Computed values

Formula, Space group, Case, Theory, Remark, Result, observed
NbPtCu, No. 187, -, DFT-PBEsol, -, bulk modulus K 232 GPa, -
Pt2Mo-type VNi2, No. 71, +1.6% biaxial strain in the (010) plane, MACE-MPA-0 (machine-learned potential), -, "strain energy Es 3.305 meV atom⁻¹; average in-plane normal stress (+ tensile, − compressive) 2.668 GPa", -
NiCu2Al, P4/mmm, -, DFT-r2SCAN, -, electrical resistivity at 300 K 7 μΩ·cm, -
ScZrRuCu, F-43m, -, revTPSS, -, density of states within about 0.2 eV of the Fermi energy 0.658 states/eV per atom, -
RbSrBiBr6, No. 149, -, r²SCAN+D3(BJ), -, calculated lowest direct bandgap 3.998 eV, -
MgHgSe2, R3m, -, GAM, -, calculated lowest direct bandgap 0.280 eV, -
ScSb3Se3Te3, No. 6, -, rVV10, without LO-TO splitting, top zone-centre optical mode 212 1/cm, -
ZrGa, No. 123, -, BEEF-vdW, -, in-plane ρλ product 7.968 10⁻¹⁶ Ω m²; (ρλ)_c 15.15 10⁻¹⁶ Ω m², -
PbRu2O6, No. 162, -, DFT-PBEsol, -, mean atomic volume 13 Å³/atom, -
In2GaAlO6, P-6m2, +0.8% biaxial strain in the (0001) plane, DFT-HSE06, -, calculated energy gap 3.4 eV, -
Co2Pt8ZnCd, I4/mmm, -, rev-vdW-DF2, -, density of states within about 0.4 eV of the Fermi energy 0.873 states/eV per atom; spin polarisation in the vicinity of the Fermi level -27.36 %; maximum local spin moment 1.953 Bohr magnetons, -
AgPdIn2Bi2, No. 22, -, PET-MAD-S 1.6 (machine-learned potential), without LO-TO splitting, top zone-centre optical mode 141 1/cm, -
Cd2GeSe4, No. 121, -, DFT-r2SCAN, without LO-TO splitting, top zone-centre optical mode 280 1/cm, -
RbKPdCl4, No. 47, -, DFT-PBEsol, -, static dielectric constant ε0 5, -
AuPt3, No. 47, on the lattice of RhPt3, DFT-r2SCAN, -, average nearest-neighbor distance ⟨dNN⟩ 2.728 Å; average Au-site bond length (12 nearest neighbors) 2.773 Å, -
PtSi2, Fm-3m, -, HSE12s+SOC, -, density of states within about 0.2 eV of the Fermi energy 0.190 states/eV per atom, -
Hf3Co6Al2In, No. 71, -, DFT-r2SCAN, -, density of states within about 0.4 eV of the Fermi energy 0.424 states/eV per atom; spin polarisation in the vicinity of the Fermi level 47.48 %; highest Γ-point phonon frequency of the simulation cell 309.8 1/cm; maximum local spin moment 0.801 Bohr magnetons; alloy formation enthalpy from the Fm-3m parent compounds HfCo2Al and HfCo2In 6.294 meV atom⁻¹, -
Pb5S2Se2Te, No. 160, -, DFT-r2SCAN, without LO-TO splitting, top zone-centre optical mode 221 1/cm, -
TaRh2Ga, No. 123, on the lattice of VRh2Ga, DFT-HSE06, -, calculated energy gap 0.0 eV, -
Fe7Al2, P-3m1, +3.6% biaxial strain in the (0001) plane, r²SCAN+rVV10, -, calculated energy gap 0.0 eV, -
CoNi3Pt2, No. 156, -, DFT-PBEsol, -, C13 146.1 GPa; C33 391.9 GPa; C44 69.95 GPa; maximum local spin moment 1.818 Bohr magnetons; Poisson's ratio (Hill) 0.322; polycrystalline longitudinal sound velocity 5.178 km/s, -
CuGaSeTe, No. 24, +0.8% biaxial strain in the (100) plane, DFT-PBEsol, without LO-TO splitting, top zone-centre optical mode 219 1/cm, -
PZT 50/50, No. 8, -1.5% biaxial strain in the (010) plane, DFT-HSE06, -, softest optical mode frequency at q = 0 (negative if unstable) 29.70 1/cm, -
Sr2Pt2GaGe, No. 99, -, DFT-PBEsol, -, heat of formation -0.7 eV atom⁻¹, -
8H-silicon carbide, No. 186, -, HSE06+BSE, -, index of refraction n at a wavelength of 589 nm accounting for electron-hole attraction 2.724, SiC (phase not stated): refractive index 2.66 (at 632.8 nm)
SrScSb, No. 139, -, MACE-MPA-0 (machine-learned potential), -, heat of formation -0.8 eV atom⁻¹, -
Y2ZnAl3, No. 156, on the lattice of Y2ZnGa3, DFT-HSE06, -, density of states within about 0.2 eV of the Fermi energy 0.390 states/eV per atom, -
ruthenium tetroxide, No. 121, at 6 GPa, vdW-DF-C09, -, mean atomic volume 12 Å³/atom, -
KRbMg3GeP4, No. 3, -, DFT-HSE06, doubtful: it includes the strain energy of another functional's geometry, alloy formation enthalpy from the C222 parent compounds Rb2Mg3GeP4 and K2Mg3GeP4 0.275 meV atom⁻¹, -
AlMoPt6, P4/mmm, -, DFT-r2SCAN, -, electrical resistivity at 300 K 42 μΩ·cm, -
MgCd2Zn2O5, No. 160, +2% biaxial strain in the (10-10) plane, DFT-HSE06, -, calculated energy gap 1.7 eV, -
CdHg3Se4, I-42m, -, DFT-HSE06, -, calculated energy gap 0.2 eV, -